Q: What does r²SCAN shifted to the HSE06 gap give for Rb2GeSi3O9 (P63/m)?
A: The onset of direct absorption at 1 per μm is 7.45 eV, the theoretical onset above band gap is 1.19 eV, the onset of direct absorption at 10 per μm is 7.98 eV, the direct absorption at 589 nm is 0.00 per μm and the efficiency of an ideal solar cell 0.5 μm thick by direct absorption is 0.0 %.

Task: estimate the r²SCAN+rVV10 shifted to the HSE06 gap result for C12H21NO3S (P21).
Answer: onset of direct absorption at 1 per μm 6.31 eV, theoretical onset above band gap 0.13 eV, onset of direct absorption at 10 per μm 6.58 eV, direct absorption at 589 nm 0.00 per μm and efficiency of an ideal solar cell 0.5 μm thick by direct absorption 0.0 %

Q: What does r²SCAN+U shifted to the HSE06 gap give for Ni2VBO6 (Pnma)?
A: The onset of direct absorption at 1 per μm is 3.01 eV, the theoretical onset above band gap is 0.03 eV, the onset of direct absorption at 10 per μm is 3.14 eV, the direct absorption at 589 nm is 0.00 per μm and the efficiency of an ideal solar cell 0.5 μm thick by direct absorption is 4.4 %.

Task: estimate the r²SCAN+U shifted to the HSE06 gap result for Li2Fe3(P2O7)2 (P21/c).
Answer: onset of direct absorption at 1 per μm 4.66 eV, theoretical onset above band gap 0.66 eV, onset of direct absorption at 10 per μm 6.60 eV, direct absorption at 589 nm 0.00 per μm and efficiency of an ideal solar cell 0.5 μm thick by direct absorption 0.0 %

Task: estimate the r²SCAN shifted to the HSE06 gap result for BaZrF6 (R-3m).
Answer: onset of direct absorption at 1 per μm 8.97 eV, theoretical onset above band gap 0.18 eV, onset of direct absorption at 10 per μm 9.09 eV, direct absorption at 589 nm 0.00 per μm and efficiency of an ideal solar cell 0.5 μm thick by direct absorption 0.0 %

Q: What does r²SCAN shifted to the HSE06 gap give for LaBi2TaO7 (Imma)?
A: The onset of direct absorption at 1 per μm is 3.25 eV, the theoretical onset above band gap is 0.40 eV, the onset of direct absorption at 10 per μm is 4.00 eV, the direct absorption at 589 nm is 0.00 per μm and the efficiency of an ideal solar cell 0.5 μm thick by direct absorption is 2.7 %.

Task: estimate the r²SCAN shifted to the HSE06 gap result for KNb3O8 (Cmcm).
Answer: onset of direct absorption at 1 per μm 4.41 eV, theoretical onset above band gap 0.29 eV, onset of direct absorption at 10 per μm 4.78 eV, direct absorption at 589 nm 0.00 per μm and efficiency of an ideal solar cell 0.5 μm thick by direct absorption 0.0 %

Task: estimate the r²SCAN+rVV10 shifted to the HSE06 gap result for HgH2SeBr2 (Cmc21).
Answer: onset of direct absorption at 1 per μm 3.15 eV, theoretical onset above band gap 0.25 eV, onset of direct absorption at 10 per μm 3.66 eV, direct absorption at 589 nm 0.00 per μm and efficiency of an ideal solar cell 0.5 μm thick by direct absorption 2.8 %